ordered Mg0.4Zn0.6Se0.6Te0.2S0.2 in Cm, No. 8 by DFT-PBEsol => electron effective mass m* 0.14 m0
Sc2N in P-3m1, No. 164 by DFT (r2SCAN) => intrinsic resistivity at 300 K 37.6 micro-ohm cm
NaAgLiSb in P63mc, No. 186 by DFT-PBEsol => bulk elastic modulus 39 GPa
ordered W0.5Mo0.5Al in Cmmm, No. 65 by DFT-PBEsol => lowest zone-center optical phonon frequency (negative if imaginary) -89.79 1/cm
ordered SrScIn0.5Ga0.5 in Imma, No. 74 by DFT-PBEsol => theoretical E_gap 0.00 eV
SrTiP2O8 in P-3, No. 147 by HISS+SOC => lowest zone-center optical phonon frequency (negative if imaginary) 45.61 1/cm
ZrNbAs in I4/mmm, No. 139, +1.6% equibiaxial strain in (001) by hybrid DFT (HSE06) => lowest zone-center optical phonon frequency (negative if imaginary) 113.7 1/cm
Sr4TeSe3 in R-3m by DFT-PBEsol => theoretical E_gap 1.60 eV
CsK2Au3Bi2 in R-3m, on the lattice of CsRb2Au3Bi2 by hybrid DFT (HSE06) => theoretical E_gap 1.45 eV
Zr4PtCu in P4/mmm, No. 123 by LDA (VWN) => N(E) within ~0.4 eV of EF 0.722 states/eV per atom
W3Fe5 in P4/mmm, at 4.5 GPa by MACE-MPA-0 (machine-learned potential) (remark: without LO-TO splitting) => highest phonon wavenumber at q = 0 (without LO–TO splitting) 212 1/cm
AgInSiSe4 in I-4, No. 82 by MS1 => theoretical E_gap 1.64 eV
PbZrO3 in R-3, No. 148, with the lattice vectors of CaZrO3 by DFT (r2SCAN) => theoretical E_gap 3.15 eV
SbGa3P3As in R3m by optB86b-vdW => N(E) within ~0.2 eV of EF 0.358 states/eV per atom
Pd5Al3 in Cmmm, No. 65 by PET-OMAD-S (machine-learned potential) => modulus of rigidity (Hill average) 67.03 GPa, E_VRH 177.4 GPa, VRH Poisson's ratio 0.323, isotropic aggregate VP 5.338 km s⁻¹, transverse sound velocity vt of the polycrystalline aggregate 2.729 km s⁻¹, θD from elastic constants 376.4 K
B31 NiSi, +3% equibiaxial strain in (001) by HSE12s (remark: doubtful: it relaxed to a cell whose proportions differ from the given one's by over 8%) => N(E) within ~0.2 eV of EF 0.201 states/eV per atom, E(ε) − E(0) 20.39 meV atom⁻¹, average of the two in-plane principal stresses (tension taken as positive) 8.901 GPa